{"compound": "ordered PbSnS1.5Se0.5", "space_group": "P4mm", "method": "GGA-PBEsol", "volume [Å³/atom]": 25.4}